1. Au_6 cluster on Mo(110) with a 1/2 ML (2×1) O overlayer in threefold hollows, most stable structure that is 3D or stands on the surface: r²SCAN+rVV10 shortest Au-Au distance within the cluster 2.65 Å, shortest distance to a surface Mo atom 2.71 Å, net Bader charge on the cluster -1.29 e, net Hirshfeld spin moment on the cluster 0.0 μB, adhesion energy against the free cluster frozen in this shape (positive if bound) 10.57 eV